DFT results

Si, Vac_Si–Vac_Si, charge +1, spin 1/2, about C2h symmetry, nucleus: Si with 3 Si at 2.36 to 2.44 Å, 3.7 Å from the atom with the most spin, mean of 4 alike
functional: DD-PBE0 on HSE06 geometries
remark: the ground state is unsure; not the lowest state that a search found
site spin magnetisation (Voronoi-cell integration): 0.014 electrons

3C-SiC, Vac_Si–N_C, 3C polytype, charge 0, spin 3/2, about C3v symmetry, nucleus: Si with 4 C at 1.84 to 1.90 Å, 1.84 Å from the atom with the most spin, mean of 6 alike
functional: PBEsol on HSE06 geometries
remark: a state with opposed spins is lower; not HSE06's ground state
site spin magnetisation (Voronoi-cell integration): 0.015 electrons